Calculated properties

V2GaS4 (Fd-3m) / GGA-PBEsol (remark: not the ground state) / lowest optical phonon at the zone centre (negative if imaginary) -89.66 cm⁻¹
C12H8N2Te4 (P-1) / rVV10 / lowest optical phonon at the zone centre (negative if imaginary) 29.83 cm⁻¹
NiVSi3 (P2/m) / MACE-MPA-0 (machine-learned potential) / lowest optical phonon at the zone centre (negative if imaginary) 57.18 cm⁻¹
HgPb2S3 (Immm) / MACE-MPA-0 (machine-learned potential) / lowest optical phonon at the zone centre (negative if imaginary) -72.44 cm⁻¹